Computed values

crystal; case; functional; remark; number of electrons transferred from the defect to the electrode (Bader); q_B(F), the net Bader charge [e]
F on O's site in a stack of orthorhombic Hf0.5Zr0.5O2 between W(001) electrodes with 6.0 more O per nm²; interface #1, 2.4 Å from the electrode's outermost atomic layer, first shell of 1 W and 2 Zr, 7.5×10¹³/cm²; hybrid DFT (HSE06); one site in one model; 0.49; -0.80